Computed values

MgCd4S5 (space group I-4, no. 82) | r2SCAN+rVV10 | ρ_calc 4.31 g/cm3 | formation energy with respect to competing phases 13 meV/atom | atomization energy per atom 3.20 eV atom⁻¹